1. bare Cu(111) surface, tris(dimethylamino)silane adsorbed, 0.88 nm² cell: r²SCAN+rVV10 nearest-neighbor distance from the molecule's N to surface Cu 2.28 Å, largest Si-N bond stretch on adsorption 3 %, adsorbate net charge from Bader analysis 0.02 e